First-principles data

r2SCAN+D3(BJ) predicts that the (100) surface of AcZnPO (space group P4/nmm) (10.2 Å film) (remark: doubtful: it includes the strain energy of another functional's geometry) has a surface formation energy of 1.13 J m⁻².
DFT (r2SCAN) gives the (010) surface of InGaS2Se (space group Cm) (3.8 Å film) a VBM depth below vacuum of 6.25 eV.